At the DFT-LDA level, elemental selenium (Se) [Pm-3m] shows a near-Fermi-level density of states (DOS, window half-width ≈ 0.2 eV) of 0.474 states/eV per atom, an average Fermi velocity of 16.61 10⁵ m/s and a ΔE relative to P3221 of 72.14 meV per atom.